{"compound": "NaEuZn3O5", "space_group": "R3m", "method": "r2SCAN", "remark": "the magnetic order is undecided", "net magnetic moment [μB/atom]": 0.60}
{"compound": "As4GeTe7", "space_group": "No. 164", "method": "optB86b-vdW", "net magnetic moment [μB/atom]": 0.00}
{"compound": "B2Be6O9", "space_group": "No. 5", "method": "r2SCAN", "net magnetic moment [μB/atom]": 0.00}
{"compound": "LiNOTh", "space_group": "No. 166", "method": "r2SCAN", "net magnetic moment [μB/atom]": 0.00}
{"compound": "BaCl6Te", "space_group": "No. 176", "method": "r2SCAN+rVV10", "net magnetic moment [μB/atom]": 0.00}
{"compound": "La3TlN", "space_group": "Pm-3m", "method": "PBE", "net magnetic moment [μB/atom]": 0.00}
{"compound": "BrILu2O2", "space_group": "No. 11", "method": "HSEsol", "net magnetic moment [μB/atom]": 0.00}
{"compound": "Ca4O9U2", "space_group": "No. 158", "method": "r2SCAN", "net magnetic moment [μB/atom]": 0.00}
{"compound": "Cu3LiSe4Ti", "space_group": "No. 215", "method": "PBE", "net magnetic moment [μB/atom]": 0.00}
{"compound": "UFe2SiC", "space_group": "Cmcm", "method": "PBE", "net magnetic moment [μB/atom]": 0.00}
{"compound": "Zr3RhIr2Sn3", "space_group": "P-62m", "method": "r2SCAN", "net magnetic moment [μB/atom]": 0.00}
{"compound": "LiSiBO4", "space_group": "P3121", "method": "r2SCAN", "net magnetic moment [μB/atom]": 0.00}
{"compound": "AgF6K2", "space_group": "No. 139", "method": "r2SCAN+rVV10", "net magnetic moment [μB/atom]": 0.00}
{"compound": "orthorhombic cobalt ditelluride", "method": "r2SCAN+rVV10", "net magnetic moment [μB/atom]": 0.33}
{"compound": "Be5H12Li2", "space_group": "No. 81", "method": "r2SCAN", "net magnetic moment [μB/atom]": 0.00}
{"compound": "monoclinic beta-lithium iron(III) oxide", "method": "r2SCAN", "net magnetic moment [μB/atom]": 0.00}
{"compound": "C2Pa2Te", "space_group": "No. 164", "method": "r2SCAN", "net magnetic moment [μB/atom]": 0.00}
{"compound": "MnNbS3", "space_group": "No. 155", "method": "r2SCAN+rVV10", "net magnetic moment [μB/atom]": 0.00}
{"compound": "BrClO2Tb2", "space_group": "No. 129", "method": "rev-vdW-DF2", "remark": "4f moments left out", "net magnetic moment [μB/atom]": 0.00}
{"compound": "Co2HfSi2", "space_group": "No. 139", "method": "PBE", "net magnetic moment [μB/atom]": 0.00}
{"compound": "CsI3In", "space_group": "No. 62", "method": "r2SCAN+rVV10", "net magnetic moment [μB/atom]": 0.00}
{"compound": "BiEu2NaO6", "space_group": "No. 146", "method": "r2SCAN+rVV10", "net magnetic moment [μB/atom]": 1.20}
{"compound": "AuBa2P", "space_group": "No. 225", "method": "r2SCAN", "net magnetic moment [μB/atom]": 0.00}
{"compound": "RbNa7Co2O6", "space_group": "C2/m", "method": "PBE", "net magnetic moment [μB/atom]": 0.00}
{"compound": "NaCl-type barium oxide", "method": "HSE06", "net magnetic moment [μB/atom]": 0.00}
{"compound": "F10Li3Ni2", "space_group": "No. 3", "method": "r2SCAN+U", "remark": "the magnetic order is undecided", "net magnetic moment [μB/atom]": 0.07}
{"compound": "Be4ILa2Os4", "space_group": "No. 139", "method": "r2SCAN+rVV10", "net magnetic moment [μB/atom]": 0.00}
{"compound": "BaK2S2", "space_group": "No. 164", "method": "r2SCAN", "net magnetic moment [μB/atom]": 0.00}
{"compound": "Ba2Zn", "space_group": "I4/mmm", "method": "r2SCAN", "net magnetic moment [μB/atom]": 0.00}
{"compound": "Bi2La2PdPt", "space_group": "No. 115", "method": "HSE06", "net magnetic moment [μB/atom]": 0.00}
{"compound": "nitrogen pentachloride", "space_group": "No. 160", "method": "r2SCAN+D4", "net magnetic moment [μB/atom]": 0.00}
{"compound": "Ag2Cl6Zr", "space_group": "No. 163", "method": "r2SCAN+rVV10", "net magnetic moment [μB/atom]": 0.00}